{"formula": "Nb5Cr", "sg": "Cmmm", "xc": "r2SCAN", "E_f [eV/atom]": 0.10}
{"formula": "ordered Zr0.5Ti0.5TaSi", "sg": "Cm", "xc": "PBEsol", "E_f [eV/atom]": -0.68}